When monoclinic HfTi₃Si₂Ge₂ (Pm, no. 6) (-1% [100] uniaxial strain) is calculated with GGA-PBE, the cell volume per atom is 16.1 Å^3/atom.